With hybrid DFT (HSE06), we obtain for a Sc dopant on a Hf site in baddeleyite-type HfO2 (charge +1, spin 1, about C1 symmetry, nucleus: O with 2 Hf at 2.16 to 2.27 Å and 1 Sc at 2.19 Å, 2.72 Å from the atom with the most spin) (remark: a lower, rearranged state exists) an isotropic ¹⁷O hyperfine coupling a of -26.0 MHz, an axial ¹⁷O hyperfine coupling b (A∥ = a + 2b) of -57.5 MHz, a quadrupole coupling eQVzz/h of ¹⁷O of -13.4 MHz, a field-gradient asymmetry η of 0.11, a net spin on the atom (in its Voronoi cell) of 0.806 electrons and a net s spin on the atom (in its PAW sphere) of 0.012 electrons. With PBEsol on HSE06 geometries, we obtain for the Ga–vacancy complex (Ga(Al)–V(Al)) in theta-Al2O3 (space group C2/m) (charge -2, spin 1/2, on the Al site with 4 O at a mean 1.77 Å and the Al site with 4 O at a mean 1.77 Å, about C1 symmetry, nucleus: O with 4 Al at 1.80 to 2.04 Å, 2.6 Å from the atom with the most spin) an isotropic ¹⁷O hyperfine coupling a of -4.89 MHz, an axial ¹⁷O hyperfine coupling b (A∥ = a + 2b) of -7.48 MHz, a quadrupole coupling eQVzz/h of ¹⁷O of -0.86 MHz and a net spin on the atom (in its Voronoi cell) of 0.043 electrons. With hybrid DFT (HSE06), we obtain for Cl on O's site next to Sc on Zr's site in monoclinic ZrO2 (space group P21/c) (charge -1, spin 1/2, on the O site with 3 Zr at a mean 2.09 Å, about C1 symmetry, nucleus: O with 4 Zr at 2.11 to 2.30 Å, 2.11 Å from the atom with the most spin) an isotropic ¹⁷O hyperfine coupling a of 1.52 MHz, an axial ¹⁷O hyperfine coupling b (A∥ = a + 2b) of -6.61 MHz, a quadrupole coupling eQVzz/h of ¹⁷O of -0.39 MHz, a field-gradient asymmetry η of 0.36, a net spin on the atom (in its Voronoi cell) of 0.072 electrons and a net p spin on the atom (in its PAW sphere) of 0.015 electrons. With r²SCAN on HSE06 geometries, we obtain for Al on Zr's site next to La on Zr's site in HfZrO4 (space group Pc) (polar orthorhombic phase, Hf and Zr in alternate (001) planes, charge -1, spin 1/2, about C1 symmetry, nucleus: O with 1 Al at 1.87 Å, 1 O at 2.09 Å, 1 Hf at 2.12 Å and 1 La at 2.46 Å, 2.09 Å from the atom with the most spin) (remark: this charge is never the stable one; in a test radical the isotropic part was over 25% off the all-electron value) an isotropic ¹⁷O hyperfine coupling a of -90.7 MHz and an axial ¹⁷O hyperfine coupling b (A∥ = a + 2b) of -70.4 MHz.